Computed values

At the DFT-r2SCAN level, the ZrPd5In4(1 0 1) surface (P4/mmm) (13.0 Å slab) shows a density of states N(E) averaged over approximately EF ± 0.2 eV of 0.454 states/eV per atom.
According to DFT-PBEsol, the (100) surface of MoRh2Cu (I4/mmm) (5.8 Å film) has a density of states N(E) averaged over approximately EF ± 0.2 eV of 1.135 states/eV per atom.
According to WC, In4Bi (C2/m) has a density of states N(E) averaged over approximately EF ± 0.2 eV of 0.461 states/eV per atom.
According to DFT-r2SCAN, the PdAuAg(1 0 0) surface (C2) (9.2 Å slab) (remark: doubtful) has a density of states N(E) averaged over approximately EF ± 0.2 eV of 0.338 states/eV per atom.
According to vdW-DF2, CrMn2Ga (P4/mmm) (remark: doubtful) has a density of states N(E) averaged over approximately EF ± 0.2 eV of 1.284 states/eV per atom, a ⟨vF⟩ of 1.893 10⁵ m/s, a DOS spin polarization near EF of -34.87 % and a highest spin moment of any atom of 2.508 μ_B.
According to HSE12s, the alpha-VIr(1 0 0) surface (5.8 Å slab) has a density of states N(E) averaged over approximately EF ± 0.2 eV of 0.560 states/eV per atom.
According to vdW-DF-cx, Ir4Ni (I4/m) has a density of states N(E) averaged over approximately EF ± 0.2 eV of 1.259 states/eV per atom.
At the DFT-r2SCAN level, a 2D form of Nb2Se (P4/nmm) (number of layers: 3) shows a density of states N(E) averaged over approximately EF ± 0.2 eV of 0.578 states/eV per atom.